DFT (r2SCAN) predicts that Ca2IrGa3 [No. 166] has an electric field gradient Vzz at Ir of 3.14 ×10²¹ V/m² and an electric field gradient asymmetry η at the iridium nucleus of 0.00.
DFT (r2SCAN) gives RaAu2O4 [No. 88] an electric field gradient Vzz at Au of 13.5 ×10²¹ V/m², an electric field gradient asymmetry η at the gold nucleus of 0.32, an Au quadrupolar coupling magnitude of 178 MHz and a highest ν_NQR(Au) of 90.5 MHz.
DFT (r2SCAN) gives Ca2IrAu [No. 123] an electric field gradient Vzz at Ir of 13.6 ×10²¹ V/m² and an electric field gradient asymmetry η at the iridium nucleus of 0.00.
DFT (r2SCAN) gives Pt [I4/mmm] an electric field gradient Vzz at Pt of -0.80 ×10²¹ V/m² and an electric field gradient asymmetry η at the platinum nucleus of 0.00.
DFT (r2SCAN) gives CuAuSi2 [No. 10] an electric field gradient Vzz at Au of 46.2 ×10²¹ V/m² and an electric field gradient asymmetry η at the gold nucleus of 0.13.
DFT (r2SCAN) predicts that SrCa8Ir2 [C2/m] has an electric field gradient Vzz at Ir of 4.77 ×10²¹ V/m² and an electric field gradient asymmetry η at the iridium nucleus of 0.36.
DFT (r2SCAN) gives Mg2Ir2Ge [No. 15] an electric field gradient Vzz at Ir of -28.8 ×10²¹ V/m² and an electric field gradient asymmetry η at the iridium nucleus of 0.31.
DFT (r2SCAN) gives ZrNiAuAl [No. 187] an electric field gradient Vzz at Au of -0.02 ×10²¹ V/m².
DFT (r2SCAN) predicts that MnAg2Au [No. 139] has an electric field gradient Vzz at Au of -7.05 ×10²¹ V/m², an electric field gradient asymmetry η at the gold nucleus of 0.58, an Au quadrupolar coupling magnitude of 93.2 MHz and a highest ν_NQR(Au) of 49.2 MHz.
DFT (r2SCAN) predicts that La4Mg3Al [No. 123] has an electric field gradient Vzz at Al of -1.31 ×10²¹ V/m², an Al quadrupolar coupling magnitude of 4.65 MHz and a highest ν_NQR(Al) of 1.40 MHz.
DFT (r2SCAN) gives YNiIrGe2 [P4/nmm] an electric field gradient Vzz at Ir of 8.48 ×10²¹ V/m², an electric field gradient asymmetry η at the iridium nucleus of 0.00, an Ir quadrupolar coupling magnitude of 167 MHz and a highest ν_NQR(Ir) of 83.6 MHz.
r2SCAN+rVV10 gives Rb2HgTe2 [No. 72] an electric field gradient Vzz at Hg of 2.74 ×10²¹ V/m² and an electric field gradient asymmetry η at the mercury nucleus of 0.45.